Q: What does DFT (LDA) give for GaN (wurtzite), Zn content 16.7% and Hf content 16.7% of cation sites ((0001) epitaxial film, biaxial strain of +2%, alloy modelled by one Ga32Zn8Hf8N48 SQS, spatially uniform P reversal passing through hexagonal BN-like layers) (remark: the same calculation in r2SCAN+rVV10 missed its lab check; real films switch at far lower fields)?
A: The intrinsic coercive field from the path's steepest slope (forward) is 24.5 MV/cm and the intrinsic coercive field from the path's steepest slope (backward) is 24.4 MV/cm.

Q: What does dielectric-dependent r2SCAN hybrid on r2SCAN geometries give for O interstitial at the perfect 1/3⟨11-20⟩(0001) screw dislocation in AlN (P6_3mc, no. 186) (Burgers vector 1/3⟨11-20⟩, line along ⟨11-20⟩, core structure: shuffle set, in the middle of a six-membered ring, one defect per 12.4 Å of line) (remark: the same calculation in r2SCAN missed its lab check in Si; the core shifts or is rebuilt, so it depends on the defects' spacing)?
A: The binding energy to the dislocation (positive if they attract, charge 0) is 4.13 eV.

Task: estimate the DFT (r2SCAN) result for an In atom (bonded to 5 O at 2.05 to 2.31 Å) in amorphous In-Zn-O with In:Zn = 1:1 (pristine structure from quench run 5) (remark: such values missed their lab check, which had only other elements; a learned potential made the glass).
Answer: quadrupole coupling C_Q of ¹¹⁵In 105 MHz and field-gradient asymmetry η 0.81

Task: estimate the PBE0-D3(BJ)//ωB97X-D3(BJ) result for gaseous Cu(acac)(thf) (name: (acetylacetonato)(tetrahydrofuran)copper) (remark: not checked against measurements; the ion is at best metastable; a dipole-bound anion wouldn't show in this basis).
Answer: adiabatic electron affinity (the anion is in loosely held pieces) -0.11 eV

Task: estimate the rev-vdW-DF2 result for the decomposition of adsorbed Mo(NH2)(PF3)3 to adsorbed Mo(NH2)(PF3)2 and PF3 over the Mo/N-terminated (001) surface of β-Mo2N (remark: further bonds break past the saddle).
Answer: Mo-P distance in the transition state (breaking bond) 2.62 Å, magnitude of the transition state's imaginary frequency (rigid slab) 49 cm-1, net Bader charge on the adsorbate in the transition state -1.33 e and zero-point correction to the forward barrier -0.04 eV

Task: estimate the PBE0-D3(BJ)/SMD//B3LYP-D4 result for the aqueous cleavage of the Si-Si bond of SiH3-SiH3 (a cluster model of silicon) by water (microsolvated by 4 additional waters, in pure water, direct adduct-free channel, not the lowest channel located) (remark: this method missed its lab check).
Answer: Gibbs energy barrier at 25 °C (largest rise from the reactants or any minimum reached first) 129.1 kJ/mol

Task: estimate the DFT-PBEsol result for a 4-atom rhenium cluster supported on hydroxylated α-Al2O3(0001) bearing 15.3 bridging OH per square nanometre (lowest-lying isomer found, unreacted with the support) (remark: the same calculation in r2SCAN+rVV10 missed its lab check).
Answer: binding energy per atom against isolated adatoms (positive if bound) 3.85 eV, energy per atom relative to the bulk metal 4.27 eV, binding energy per atom against free atoms (positive if bound) 4.52 eV and energy to split into adsorbed clusters of 2 and 2 atoms 5.77 eV

Q: What does RPBE//rev-vdW-DF2 give for the reaction SiH3N(CH3)2* → SiH2N(CH3)2* + H* on Si-terminated IrSi(011) (axes b < a < c) precovered with 19.1 Ir per nm² (supercell area of 1.57 nm²) (remark: the saddle is mainly another motion than the bond's breaking; the clean surface's value is doubtful)?
A: The energy of the transition state less that on the clean surface, both relative to the gas is -0.19 eV.